HSE06 run on triclinic VBiZn2O6 (P-1), P(O) (site 1 of 6), 1/24 substitution finished: a-axis length = 5.888 Å, b-axis lattice constant = 6.845 Å, lattice constant c = 7.206 Å, ⟨dNN⟩ at the dopant site = 2.240 Å, relative change in volume per atom = 4.953 %
r2SCAN run on orthorhombic ZnNi4O5 (Immm), (001) facet, 14.6 Å thick (remark: not the ground state) finished: net spin moment = 0.80 μB per atom
r²SCAN+rVV10 run on CrPtNi3 (C2/m) finished: volume per atom = 11.5 Å^3/atom
HSE06+D3 run on monoclinic SnTeS4 (P2/m), free-standing 2D crystal, 1 monolayer finished: cleavage energy = 0.21 J m-2
HISS run on orthorhombic CuRbO2 (Cmcm), (100) facet, 7.3 Å thick (remark: doubtful: it includes the strain energy of another functional's geometry) finished: surface energy γ = 0.24 J m-2
PBEsol run on hexagonal In5PtY3 (P-62m), (10-10) facet, 19.2 Å thick finished: surface energy γ = 1.11 J m-2
r2SCAN run on tetragonal CoIrFe4Si2 (P-4m2) finished: DOS within ~0.4 eV of EF = 0.397 states/eV per atom, spin polarization near the Fermi level = 6.41 %, highest spin moment of any atom = 2.889 Bohr magnetons
HISS run on rhombohedral Ni7Ta6 (R-3m), (10-11) facet, 12.3 Å thick finished: calculated band gap = 0.00 eV
HSE06 run on cubic calcium metasilicate perovskite (Pm-3m), Fe(Si), 1/8 substitution (remark: doubtful: the run may have ended in a false, metastable or unconverged electronic or spin state) finished: calculated widest gap in the density of states around EF = 2.852 eV, calculated E_gap (HOMO-LUMO) = 1.844 eV, total spin magnetic moment of the cell = 2 Bohr magnetons, highest spin moment of any atom = 1.836 Bohr magnetons
LDA run on hexagonal calcium nitride chloride (P6_3/mmc), (11-20) facet, 9.0 Å thick (remark: doubtful: the result may owe much to the strain of another method's geometry) finished: VBM depth below vacuum = 3.76 eV
PBEsol run on tetragonal CuMg7O8 (P4/mmm), neutral Vac(O) (site 1 of 4), relative to the pure elements, supercell of 64 atoms finished: formation energy E_f = 5.63 eV
PBEsol+DMFT run on tetragonal Pd2La2PAsO2 (P4mm) finished: maximum PM-phase persistent d-shell moment = 0.019 Bohr magnetons, largest instantaneous d-shell moment m_inst = 0.805 Bohr magnetons, quasiparticle mass renormalisation = 1.021